Simulation summary

Task: estimate the TASK result for an Al vacancy near the interface of Si3N4 on the polar faces of Al0.25Ga0.75N (Al0.25Ga0.75N (000-1) N-face against Si3N4, interface 2, 3.9 Å into Al0.25Ga0.75N, site bonded to 4 N) (remark: one site in one model; the same calculation in HSE06 missed its lab check).
Answer: spacing of the (q/q−1) and (q+1/q) charge transition levels, U_eff = ε(q/q−1) − ε(q+1/q), at q = 0 0.49 eV

Task: estimate the r2SCAN result for an O atom (bonded to 2 Ga and 1 Zn; 3.20 Å from the defect) at an O vacancy holding one H (charge -1; as H on metal; the missing O was bonded to 1 In, 1 Ga and 1 Zn; nearest metals Ga at 1.7 Å, In at 2.0 Å, Zn at 2.2 Å, Ga at 3.2 Å and Ga at 3.7 Å) in amorphous In-Ga-Zn oxide (In:Ga:Zn = 1:4:1) (remark: such values missed their lab check; a learned potential made the glass; metals trap two of the electrons, and in HSE06 such forms are almost never as stable as charge +1).
Answer: ¹⁷O quadrupolar coupling constant C_Q 5.84 MHz and quadrupole asymmetry parameter η 0.31

Q: What does B3LYP-D4/C-PCM with no outer waters give for Pb(C4H3O6)(H2O)⁻ (aq) (distorted seesaw, singlet, ligand bound by 1 alcohol O, 1 alcohol OH and 1 carboxyl O, protonated at coordinated alcohol O; ligand, in any protonation state: L-tartrate)?
A: The maximum harmonic frequency ω_max is 3808 1/cm.

Q: What does PBE0-D3(BJ) on r2SCAN+rVV10 geometries give for one triplet O2 molecule in amorphous As2Se3 network (remark: not checked against measurements; a learned potential made the glass; the search can miss sites where the gas takes an electron or reacts)?
A: The solution energy at the most stable site (relative to the free gas, negative if bound, median of 5 cells) is -0.09 eV.